{"formula": "SeO2", "sg": "P42/mbc", "case": "+2.25% shear strain between [110] and [001]", "xc": "G0W0+BSE", "lowest direct exciton binding energy [eV]": 1.009, "lowest bright exciton energy [eV]": 4.925, "n(589 nm) with excitonic effects": 2.089, "measured": "unstrained SeO2 (P42/mbc): refractive index = 1.76 (at 589 nm)"}
{"formula": "Ca2CuIn", "sg": "P4/mmm", "xc": "LAK", "D(E) averaged from about 0.2 eV below to about 0.2 eV above EF [states/eV per atom]": 0.631}
{"formula": "Na₂LiI₃Br₆", "sg": "No. 12", "xc": "BLYP", "volume [A^3/atom]": 39.6}
{"formula": "Cd₄HgSSe₄", "sg": "No. 160", "case": "biaxially strained by +0.8% in the (0001) plane", "xc": "Stillinger-Weber (force field)", "lowest q = 0 optical phonon frequency ν_opt (minus sign if imaginary) [1/cm]": 36.71}
{"formula": "CaMg₂Se₃", "sg": "No. 71", "xc": "GGA-PBEsol", "hole conductivity effective mass (directional harmonic mean) [m_e]": 0.382, "G_VRH [GPa]": 36.47, "modulus of elasticity (Hill average) [GPa]": 90.96, "ν (Hill average)": 0.247, "longitudinal wave speed cL in a polycrystal [km s⁻¹]": 5.137}
{"formula": "ScAl₅N₆", "sg": "No. 156", "case": "biaxially strained by +1.5% in the (0001) plane", "xc": "PET-OMAD-S (machine-learned potential)", "strain energy Es [meV/atom]": 5.418, "average in-plane stress (tensile positive) [GPa]": 5.131}
{"formula": "TiIrPtAu", "sg": "No. 47", "xc": "GGA-PBEsol", "remark": "without LO-TO splitting", "highest-frequency Γ mode without LO–TO splitting [1/cm]": 207}
{"formula": "Mo₂Ag₂Cu", "sg": "No. 107", "case": "+2.4% uniaxial deformation along [001]", "xc": "GGA-PBEsol", "volume [A^3/atom]": 15.0}
{"formula": "Ba₂HfTiRh₂P₄", "sg": "No. 21", "xc": "r²SCAN", "crystallographic density Dx [g cm⁻³]": 6.420, "avg. NN distance rNN [Å]": 2.633, "a-axis length [Å]": 5.667, "b-axis length [Å]": 13.38, "cell length c [Å]": 5.666, "mean interatomic distance between titanium and its 4 nearest neighbouring atoms [Å]": 2.425}
{"formula": "Mg₂CdO₃", "sg": "No. 164", "case": "under 2 GPa", "xc": "GGA-PBEsol", "calculated Eg (direct) [eV]": 2.229}
{"formula": "CdZn3Se4", "sg": "Pm", "xc": "PBEsol+D3(BJ)", "volume [A^3/atom]": 23.5}
{"formula": "Sn₄STe₃", "sg": "No. 166", "case": "-1% uniaxial deformation along [112̄0]", "xc": "PET-OMAD-S (machine-learned potential)", "strain energy Es [meV/atom]": 0.294, "applied uniaxial stress (σ > 0 for tension) [GPa]": -0.343}